Computed values

When BN (cubic, F-43m) is measured, the electron affinity is -0.3 eV. rev-vdW-DF2 gives a sheet of BN (space group P-6m2) (3 layers) an electron affinity (EA) of 1.57 eV.